Compound	Symmetry	Case	Functional	Remark	Result
tetragonal GeO₂	-	Si_Ge–N_O center, charge 0, spin 1/2, about C2v symmetry, nucleus: O with 1 Si at 1.80 Å and 2 Ge at 1.89 to 1.93 Å, 2.58 Å from the atom with the most spin, mean of 4 alike	PBEsol on HSE06 geometries	-	¹⁷O isotropic hyperfine coupling constant -2.74 MHz; A_dip(¹⁷O) (A∥ = A_iso + 2A_dip) -4.74 MHz; ¹⁷O NQCC 7.00 MHz; net spin within the atom's Voronoi cell 0.026 electrons
a-Sc₂O₃	-	one Ne atom, at one cell's lowest site, centred 2.06 Å from the nearest atom of the undisturbed glass, closest contact Ne to O 2.33 Å, at rest	r²SCAN+rVV10	a learned potential made the glass	neon partial charge from Bader analysis -0.07 e; Δr_max of the host atoms 0.31 angstrom; host strain energy 0.31 eV
low quartz (SiO₂)	-	Cuᵢ–Ge_Si center, in its lowest form at each charge	hybrid DFT (HSE06)	energies and stresses disagree on it; not checked against measurements	pressure derivative of the (+2/+1) level position above the valence-band maximum 62 meV/GPa; pressure coefficient of EC − ε(+2/+1) 43 meV/GPa
a-Al₃O₃N	-	reaction Al-O + HBr → Al-Br + H-O of one molecule with one Al-O bond, at one 1.76 Å bond picked as typical, with the attacked Al bonded to 2 O and 2 N, and the leaving O to 3 Al at angles of 93° and 137° to the bond	r²SCAN+rVV10	a learned potential made the glass	calculated band gap Eg at Γ of the pristine host (no molecule present) 3.76 eV; calculated zone-centre energy gap of the cell before the neighbouring molecule reacts 3.85 eV
hydroxylated m-HfO₂(-111) with terminal and bridging OH coverages of 2.3 and 2.3 nm⁻²	-	N atom (in C4H12N2Zr; bonded to 2 C and Zr, and to Hf of the surface) of the adsorbed product of the step O-H* + O-Zr(NMe2)3* → (O)2Zr(NMe2)2* + HNMe2 (earlier: Zr(NMe2)4 binds at O-H and loses NMe2 as HNMe2), coverage 0.76 per nm²	PBEsol ΔSCF on r²SCAN+rVV10 geometries	its lab check passed, but had no case like this; the product may have lower forms	N 1s BE (vs. E_vac of the adsorbate-free surface, one-point calibration to experiment) 403.15 eV
beta-Ga2O3	C2/m	Be on Ga's site next to Li on Ga's site, charge -2, spin 1/2, on the Ga site with 4 O at a mean 1.84 Å and the Ga site with 6 O at a mean 2.00 Å, about C1 symmetry, nucleus: Be with 4 O at 1.63 to 1.74 Å, part of the defect, 1.69 Å from the atom with the most spin	hybrid DFT (HSE06)	-	spin-up minus spin-down p occupation in the atom's PAW sphere -0.008 electrons
h-BN	-	V_N–Al_B center, at the measured lattice, charge 0, spin 1/2, about C2 symmetry, nucleus: Al with 2 N at 1.79 Å, part of the defect, 2.19 Å from the atom with the most spin	hybrid DFT (HSE06)	the isotropic part lacks core polarization	aluminum-27 A-tensor principal value closest to zero -70.4 MHz; principal ²⁷Al hyperfine coupling of second-largest magnitude -124 MHz; principal ²⁷Al hyperfine coupling of largest magnitude -128 MHz
loss of one H atom from adsorbed CH₃CH₂OH to the Mo(110) surface, leaving CH₂CH₂OH* and H*, at a N(CH₃)₂ precoverage of 4.5 per nm²	-	1.12 nm² cell	optB88-vdW//rev-vdW-DF2	the same calculation in rev-vdW-DF2 missed its lab check on clean surfaces' barriers; the layer rearranges into a higher form than its reference, and a lower one may exist	activation barrier relative to the adsorbed reactant 1.03 eV; reverse barrier referenced to the products adsorbed separately 1.04 eV; transition-state level on the energy profile, with the gas-phase reactant as zero 0.56 eV
tetragonal SrTiO₃	-	Mg_Ti, net spin 1 μB at charge -1 and 0 μB at charge -2	HSE06 + one-dimensional multiphonon theory	one charge is never the lowest (negative U); depends on the cell's size; may include a distortion of the host itself; from an extrapolated curve; other routes probably dominate; such values missed their lab check badly, and real capture can be far faster	direct nonradiative multiphonon hole capture cross section at T = 300 K, initial charge state -2 2.2e-18 cm²; direct nonradiative multiphonon hole capture cross section at T = 150 K, initial charge state -2 3.4e-19 cm²; direct nonradiative multiphonon hole capture cross section at T = 450 K, initial charge state -2 5.9e-18 cm²; hole trapping coefficient at 300 K via direct multiphonon emission, trap charge state -2 prior to capture 1.4e-11 cm³/s; Ea(σp) near 300 K, q = -2 before capture 0.07 eV
a-In–Ga–Zn–O with cation ratio In:Ga:Zn = 1:3:6	-	7 In atoms, defect-free, quenched sample 7	LAK on r²SCAN geometries	such values missed their lab check, which had only other elements; a learned potential made the glass	mean absolute ¹¹⁵In NQCC (C_Q) over all In nuclei 179 MHz; ⟨abs(C_Q)⟩ of ¹¹⁵In over the 4 sites with 5 In–O bonds each 155 MHz
aqueous conversion of [Pb(C4H5O6)(H2O)3]⁺ (seesaw, singlet, ligand bound by 1 carboxyl O, protonated at alcohol O ×2 and carboxyl O) to [Pb(C4H5O6)(H2O)5]⁺ (pentagonal pyramidal, singlet, ligand bound by 1 carboxyl O, protonated at alcohol O ×2 and carboxyl O)	-	balanced by liquid water; ligand, in any protonation state: L-tartrate	ωB97M-V/SMD//B3LYP-D4 with 12 explicit outer waters and a learned potential's vibrations	not checked against measurements; unsure by about 10 kJ/mol	standard ΔG at 25 °C 21.0 kJ mol⁻¹
Zn substitutionals on Si sites at the (131) TB in C54 TiSi₂	-	2.74 solute atoms per nm², with a the shortest axis and c the longest	PBEsol + Landauer transport	the same calculation in r2SCAN missed its lab check on pure metals' clean boundaries; may not be converged	solute-induced increase in specific grain boundary resistance -0.16 fΩ m²; RA product 1.76 fΩ m²; ⟨R⟩, average electron reflection probability 52.3 %; ballistic Landauer conductance per unit area 0.2970 ×10¹⁵ S/m²
CHCHCHCHCHC(a) → CHCCHCHCHC(a) + H(a) on RuAl(110)-Al/Ru	-	-	optB88-vdW//rev-vdW-DF2	not checked against measurements	surface reaction energy ΔE, each adsorbate in its own cell -0.61 eV
wurtzite AlN	P63mc	C on N's site next to Sc on Al's site, charge 0, spin 1/2, about C3v symmetry, nucleus: N with 4 Al at 1.88 to 1.90 Å, 2.93 Å from the atom with the most spin, mean of 3 alike	hybrid DFT (HSE06)	-	¹⁴N isotropic hyperfine coupling constant 6.17 MHz; ¹⁴N dipolar HFCC A_dip (A∥ = A_iso + 2A_dip) 2.48 MHz; ¹⁴N nuclear quadrupole coupling constant -0.10 MHz; quadrupolar asymmetry parameter ηQ 0.44; net spin within the atom's Voronoi cell 0.044 electrons; s-orbital spin population in the atom's PAW sphere 0.003 electrons
an interstitial N2 molecule in amorphous In-Zn oxide (In:Zn = 5:1)	-	mean over sites beside voids	HSE06 + transition-state theory with r²SCAN prefactors	a learned potential made the glass; not checked against measurements; a lower hop is often missed; one hop doesn't show how mobile it is	log10 of the lowest-energy-barrier N₂ hop rate per second at 100 °C (charge 0) -11.4; log10 of the lowest-energy-barrier N₂ hop rate per second at 250 °C (charge 0) -4.5; log10 of the lowest-energy-barrier N₂ hop rate per second at 400 °C (charge 0) -0.7
initially bare Cu2O(111), after adsorbing 14.5 HCl per nm²	-	1.24 nm² cell	r²SCAN+rVV10	a rebuilt layer, which a real surface needn't reach	broken backbonds per supercell 51
clean silicon (111) surface with a 2×2 array of adatoms	-	reaction InCH3(g) → InCH3* (adsorption of a growth species), 1.54 nm² cell	rev-vdW-DF2//r²SCAN+rVV10	not checked against measurements; includes a rearrangement of the surface	adsorbate binding energy Eb (negative if bound) -1.68 eV
Al2SbAs	P-4m2	Ni on Al's site, an ordered alloy, in the growth that favours it most, with chemical potentials relative to the elements of -0.86 eV for Ni and -0.48 eV for Al	r²SCAN+rVV10 with HSE06 band edges	not checked against measurements	charge-state +1 formation energy (EF at the VB maximum) 2.11 eV; charge-state 0 formation energy (EF at the VB maximum) 2.27 eV; charge-state -1 formation energy (EF at the VB maximum) 2.82 eV; charge-state -2 formation energy (EF at the VB maximum) 4.42 eV; defect formation energy with EF halfway between the VBM and CBM 2.16 eV
dissociation SiH₃N(CH₃)₂* → SiH₂N(CH₃)₂* + H* on the mixed Ru/Si-terminated RuSi(110) surface (CsCl structure) precovered with 4.1 N(CH₃)₂ per nm²	-	0.97 nm² cell	harmonic transition-state theory on RPBE//rev-vdW-DF2	the surface itself rearranges; the layer rearranges into a higher form than its reference, and a lower one may exist; a pose with a barely broken bond is lower; an adsorbed state may be short-lived; an earlier saddle may be higher; may be too fast, as any rise to the separated fragments isn't counted; the reactant is unbound in this method, so this means little	log10 k_fwd (s⁻¹) at 200 °C 13.0; log10 k_fwd (s⁻¹) at 300 °C 13.1; log10 k_fwd (s⁻¹) at 400 °C 13.1
the aqueous cleavage of the Si-H bond of Si(OSiH3)3-H (a cluster model of silicon's native oxide) by OH⁻	-	3 further explicit waters, etchant at 1 mol/L, associative path	ωB97M-V/C-PCM//B3LYP-D4	this method missed its lab check; in ωB97M-V/SMD it lies below a neighboring minimum, so is no barrier from that side	ΔG(TS3, H transfer) vs. separated reactants at 25 °C 12.8 kJ mol⁻¹
regular Si-N bond near the nitrided SiO₂/4H-SiC interface on the polar faces	-	0.3 Å into the amorphous SiO2 from interface 1, the Si face, (0001), of 4H-SiC against nitrided SiO2, total charge 0, reaction: Si-N + HF → Si-F + H-N	RPBE	one path at one site in one model; an end point may not be fully relaxed; more than one step, with one saddle converged; not checked against measurements	reverse barrier 0.63 eV
reaction Zr(CH3)2Cp2* + H* → Zr(CH3)2(Cp)* + CpH* on Si-terminated ZrSi2(021) (axes c < a < b)	-	-	rev-vdW-DF2	this method missed its lab check; the saddle is only one stage's, and another may be higher; a much lower path may exist; DFT didn't follow the whole path	activation barrier with respect to the separately adsorbed reactants 2.49 eV
otherwise adsorbate-free InN(10-10) surface	-	reaction In(CH3)2* + H* → InCH3* + CH4(g) (elimination from an adsorbed fragment; the group's CH3 leaves with the other site's H) at two bonded surface atoms (In-H and N-In(CH3)2), 1.61 nm² cell	HSE06-D3(BJ)//r²SCAN+rVV10	not checked against measurements; the surface rearranged as it relaxed	E_des (product) 0.29 eV
bare β-Si3N4(0001)	-	C atom (bonded to 4 F) of intact adsorbed CF4, coverage 0.67 per nm²	r²SCAN ΔSCF on r²SCAN+rVV10 geometries	not checked against measurements; the surface is metastable, as it has a lower form; at best metastable, as a reacted form is lower; less sure, as electrons probably drifted into a level that the hole pulls down	C 1s core-level shift with respect to C bound to 4 F atoms in gaseous CF₄ -0.52 eV; screening contribution to the C 1s binding energy shift with respect to C bound to 4 F atoms in gaseous CF₄ -2.21 eV